{"compound": "K2UI5", "space_group": "Pnma", "method": "r2SCAN+U shifted to the HSE06 gap", "index of refraction for a-polarized light (589 nm)": 2.03, "refractive index along the b axis at 589 nm": 2.06, "refractive index n_c at 589 nm": 2.07}
{"compound": "C4H12GaNO", "space_group": "P21/c", "method": "r2SCAN+rVV10 shifted to the HSE06 gap", "refractive index n at 29° from [100] (λ = 589 nm)": 1.58, "n at 589 nm along the indicatrix axis 38° from the crystallographic c axis": 1.61, "refractive index along the b axis at 589 nm": 1.64}
{"compound": "C10H10AgF6N4PS", "space_group": "P21212", "method": "r2SCAN+rVV10 shifted to the HSE06 gap", "index of refraction for a-polarized light (589 nm)": 1.73, "refractive index along the b axis at 589 nm": 1.72, "refractive index n_c at 589 nm": 1.81}
{"compound": "HoP3O9", "space_group": "Cc", "method": "r2SCAN shifted to the HSE06 gap", "refractive index along the b axis at 589 nm": 1.56, "RI at 589 nm (close to the ab-plane normal)": 1.56, "refractive index n at 6° from [100] (λ = 589 nm)": 1.57}
{"compound": "Co4Ta2O9", "space_group": "P-3c1", "method": "r2SCAN+U shifted to the HSE06 gap", "refractive index at 589 nm (E ⊥ c)": 2.20, "refractive index n_c at 589 nm": 2.11}
{"compound": "Li2BaPtCl8", "space_group": "P-1", "method": "r2SCAN+rVV10 shifted to the HSE06 gap", "n at 589 nm along the indicatrix axis 25° from the crystallographic c axis": 2.01, "index of refraction at 589 nm along a principal axis tilted 42° from b": 2.05, "refractive index n at 34° from [100] (λ = 589 nm)": 2.10}
{"compound": "TmAgSe2", "space_group": "P212121", "method": "r2SCAN shifted to the HSE06 gap", "index of refraction for a-polarized light (589 nm)": 2.91, "refractive index along the b axis at 589 nm": 3.02, "refractive index n_c at 589 nm": 2.99}
{"compound": "Sr3CaU2N6", "space_group": "C2/m", "method": "r2SCAN shifted to the HSE06 gap", "n at 589 nm along the indicatrix axis 7° from the crystallographic c axis": 2.58, "index of refraction at 589 nm along a principal axis tilted 6° from b": 2.65, "principal refractive index at 589 nm (axis close to the bc-plane normal)": 2.71}
{"compound": "RbCuH2", "space_group": "Fddd", "method": "r2SCAN shifted to the HSE06 gap", "index of refraction for a-polarized light (589 nm)": 2.42, "refractive index along the b axis at 589 nm": 1.95, "refractive index n_c at 589 nm": 1.94}
{"compound": "K4(H2P2O7)2·H2O", "space_group": "C2/c", "method": "r2SCAN shifted to the HSE06 gap", "principal refractive index at 589 nm (axis close to the bc-plane normal)": 1.49, "n at 589 nm along the indicatrix axis 10° from the crystallographic c axis": 1.51, "refractive index along the b axis at 589 nm": 1.52}
{"compound": "C13H22O2", "space_group": "Cc", "method": "r2SCAN+rVV10 shifted to the HSE06 gap", "refractive index along the b axis at 589 nm": 1.63, "refractive index n at 46° from [100] (λ = 589 nm)": 1.64, "n at 589 nm along the indicatrix axis 19° from the crystallographic c axis": 1.74}
{"compound": "KGaZrCl6", "space_group": "P42nm", "method": "r2SCAN+rVV10 shifted to the HSE06 gap", "refractive index at 589 nm (E ⊥ c)": 1.89, "refractive index n_c at 589 nm": 1.96}
{"compound": "IrAsP", "space_group": "P21/c", "method": "r2SCAN shifted to the HSE06 gap", "refractive index n at 30° from [100] (λ = 589 nm)": 4.54, "n at 589 nm along the indicatrix axis 52° from the crystallographic c axis": 4.87, "refractive index along the b axis at 589 nm": 5.16}
{"compound": "KBaPS4", "space_group": "Pnma", "method": "r2SCAN+rVV10 shifted to the HSE06 gap", "index of refraction for a-polarized light (589 nm)": 2.09, "refractive index along the b axis at 589 nm": 2.12, "refractive index n_c at 589 nm": 2.11}
{"compound": "MgRhF6", "space_group": "P312", "method": "r2SCAN shifted to the HSE06 gap", "refractive index at 589 nm (E ⊥ c)": 1.82, "refractive index n_c at 589 nm": 1.81}
{"compound": "Li4MgNi3O8", "space_group": "P2/c", "method": "r2SCAN+U shifted to the HSE06 gap", "principal refractive index at 589 nm (axis close to the bc-plane normal)": 2.69, "n at 589 nm along the indicatrix axis 7° from the crystallographic c axis": 2.93, "refractive index along the b axis at 589 nm": 3.01}
{"compound": "AgCuAlF6", "space_group": "P-31c", "method": "r2SCAN shifted to the HSE06 gap", "refractive index at 589 nm (E ⊥ c)": 1.55, "refractive index n_c at 589 nm": 1.53}
{"compound": "AgPbICl2", "space_group": "P21/m", "method": "r2SCAN+rVV10 shifted to the HSE06 gap", "RI at 589 nm (close to the ab-plane normal)": 2.25, "refractive index n at 4° from [100] (λ = 589 nm)": 2.36, "refractive index along the b axis at 589 nm": 2.37}
{"compound": "K2TaBr6", "space_group": "P21/c", "method": "r2SCAN+rVV10 shifted to the HSE06 gap", "refractive index along the b axis at 589 nm": 1.83, "principal refractive index at 589 nm (axis close to the bc-plane normal)": 1.85, "n at 589 nm along the indicatrix axis 5° from the crystallographic c axis": 1.88}
{"compound": "Na8As2Te", "space_group": "Immm", "method": "r2SCAN+rVV10 shifted to the HSE06 gap", "index of refraction for a-polarized light (589 nm)": 2.84, "refractive index along the b axis at 589 nm": 3.00, "refractive index n_c at 589 nm": 2.96}
{"compound": "Y2Mg3UN6", "space_group": "C2/m", "method": "r2SCAN shifted to the HSE06 gap", "index of refraction at 589 nm for light polarized perpendicular to the ab-plane": 2.60, "refractive index along the b axis at 589 nm": 2.73, "index of refraction for a-polarized light (589 nm)": 2.74}
{"compound": "SiTe", "space_group": "Cm", "method": "r2SCAN+rVV10 shifted to the HSE06 gap", "refractive index n_c at 589 nm": 1.73, "refractive index along the b axis at 589 nm": 3.32, "index of refraction for 589 nm light polarized perpendicular to the bc-plane": 3.56}
{"compound": "UO2(H3PO2)(H2PO2)2", "space_group": "P212121", "method": "r2SCAN shifted to the HSE06 gap", "index of refraction for a-polarized light (589 nm)": 1.66, "refractive index along the b axis at 589 nm": 1.72, "refractive index n_c at 589 nm": 1.68}
{"compound": "Li3In(BO3)2", "space_group": "P21/c", "method": "r2SCAN shifted to the HSE06 gap", "n at 589 nm along the indicatrix axis 47° from the crystallographic c axis": 1.65, "refractive index along the b axis at 589 nm": 1.70, "refractive index n at 21° from [100] (λ = 589 nm)": 1.71}
{"compound": "BaSr2WN4", "space_group": "Pbca", "method": "r2SCAN shifted to the HSE06 gap", "index of refraction for a-polarized light (589 nm)": 2.33, "refractive index along the b axis at 589 nm": 2.38, "refractive index n_c at 589 nm": 2.39}
{"compound": "Li5TlO4", "space_group": "P42/nmc", "method": "r2SCAN shifted to the HSE06 gap", "refractive index at 589 nm (E ⊥ c)": 1.96, "refractive index n_c at 589 nm": 1.95}
{"compound": "K3Na3ScBr8", "space_group": "R-3m", "method": "r2SCAN+rVV10 shifted to the HSE06 gap", "refractive index at 589 nm (E ⊥ c)": 1.68, "refractive index n_c at 589 nm": 1.70}
{"compound": "(NH4)2S2O5", "space_group": "Pnma", "method": "r2SCAN+rVV10 shifted to the HSE06 gap", "index of refraction for a-polarized light (589 nm)": 1.74, "refractive index along the b axis at 589 nm": 1.70, "refractive index n_c at 589 nm": 1.67}
{"compound": "CrO3", "space_group": "Pnma", "method": "r2SCAN+rVV10 shifted to the HSE06 gap", "index of refraction for a-polarized light (589 nm)": 2.27, "refractive index along the b axis at 589 nm": 2.51, "refractive index n_c at 589 nm": 2.41, "expt.": "CrO3 (Ama2): refractive index 1.722 (film, at 248 nm), refractive index 1.634 (film, at 193 nm)"}
{"compound": "Rb4LiI5", "space_group": "R-3m", "method": "r2SCAN shifted to the HSE06 gap + spin-orbit coupling", "refractive index at 589 nm (E ⊥ c)": 1.79, "refractive index n_c at 589 nm": 1.80}
{"compound": "Rb2CuCl3F", "space_group": "Amm2", "method": "r2SCAN+rVV10 shifted to the HSE06 gap", "index of refraction for a-polarized light (589 nm)": 1.54, "refractive index along the b axis at 589 nm": 1.71, "refractive index n_c at 589 nm": 1.67}
{"compound": "Y2OBr3", "space_group": "C2/m", "method": "r2SCAN+rVV10 shifted to the HSE06 gap", "refractive index n at 7° from [100] (λ = 589 nm)": 1.29, "refractive index along the b axis at 589 nm": 2.60, "RI at 589 nm (close to the ab-plane normal)": 2.67}